DFT results

rhombohedral Ag4Mn3O8 (silver manganese oxide) (space group #155) was studied in r²SCAN+U, where its mean Bader basin volume (Ag) equals 17.1 Å³, its mean Bader basin volume (Mn) equals 6.8 Å³ and its mean Bader basin volume (O) equals 11.0 Å³.
monoclinic Y6AlSe3S2 (space group #12) was studied in r²SCAN, where its interband ε2 (3 eV) equals 5.2 and its interband ε2 (5 eV) equals 5.9.
Within r²SCAN, rhombohedral Sr2Pd3Cu intermetallic (space group #166) is found to have an elastic constant (C11) of 135 GPa, an elastic constant (C12) of 61.3 GPa, an elastic constant (C13) of 54.6 GPa, an elastic constant (C33) of 143 GPa, an elastic constant (C44) of 26.3 GPa and an elastic constant (C14) of 4.4 GPa.
Within r²SCAN+U, triclinic Ni2CoTi3(PO4)6 (space group #1) is found to have a mean Bader charge (Ni) of 1.47 e, a mean Bader charge (Co) of 1.53 e, a mean Bader charge (Ti) of 2.48 e, a mean Bader charge (P) of 3.90 e and a mean Bader charge (O) of -1.47 e.
Within r²SCAN, Na5LiO2Se (space group P4/mmm) is found to have a nearest neighbours (Li–O) of 1.77 Å, a nearest neighbours (Na–O) of 2.30 Å and a nearest neighbours (Na–Se) of 3.00 Å.
Within r²SCAN, orthorhombic La3TeO7 (space group #63) is found to have a mean Bader charge (La) of 2.16 e, a mean Bader charge (Te) of 2.82 e and a mean Bader charge (O) of -1.33 e.
Within r²SCAN+rVV10, C16H20Mo6N6O22Zn (space group P-1) is found to have an electrons per atom (filled shells, O 2p) of 4.8, a band centre from the valence band top (filled shells, O 2p) of -2.57 eV, an electrons per atom (filled shells, N 2p) of 3.4, a band centre from the valence band top (filled shells, N 2p) of -5.38 eV, an electrons per atom (filled shells, H 1s) of 0.6 and a band centre from the valence band top (filled shells, H 1s) of -6.27 eV.
tetragonal Y2TaNi9 intermetallic (space group #123) was studied in r²SCAN, where its colour CIELAB (L*) equals 82, its colour CIELAB (a*) equals 2, its colour CIELAB (b*) equals 1 and its colour CIELAB (C*) equals 2.
double perovskite Cs2NaLuCl6 was studied in r²SCAN+rVV10, where its shear modulus equals 15.0 GPa, its Young's modulus equals 37.6 GPa, its Poisson ratio equals 0.25, its density equals 3.83 g/cm³, its hydrostatic bulk modulus equals 25.3 GPa and its universal anisotropy index equals 0.29.
monoclinic Na2AgMgF6 (sodium silver magnesium fluoride) (space group #14) was studied in r²SCAN, where its mean Bader basin volume (Na) equals 8.2 Å³, its mean Bader basin volume (Ag) equals 15.4 Å³, its mean Bader basin volume (Mg) equals 4.5 Å³ and its mean Bader basin volume (F) equals 14.8 Å³.
tetragonal Hf3MnFe2 intermetallic (space group #123) was studied in r²SCAN, where its elastic constant (C11) equals 230 GPa, its elastic constant (C12) equals 54.0 GPa, its elastic constant (C13) equals 70.5 GPa, its elastic constant (C33) equals 220 GPa, its elastic constant (C44) equals 62.2 GPa and its elastic constant (C66) equals 67.1 GPa.
Within r²SCAN, trigonal Zr6CO (space group #163) is found to have a permittivity at 633 nm (ε1) of 3.8 and a permittivity at 633 nm (ε2) of 23.